With RPBE on rescaled rev-vdW-DF2 geometries, we obtain for Al/Co-terminated CoAl(110) with one Al atom 4.1 Å below the surface replaced by Ag (remark: the same calculation in rev-vdW-DF2 missed its lab check on pure metals) a substitution energy (Ag taken from solid Ag, Al returned to solid Al) of 2.89 eV.